DFT-HSE06 gives $\mathrm{Va_{Ga}}$ in zinc blende GaAs in F$\bar{4}$3m (charge 0, spin 3/2, about C3v symmetry, nucleus: As with 3 Ga at 2.45 to 2.46 Å, 3.85 Å from the atom with the most spin, mean of 3 alike) (remark: rough, as it's sensitive to the k-mesh) a quadrupole coupling eQVzz/h of ⁷⁵As of 64.5 MHz and a field-gradient asymmetry η of 0.02.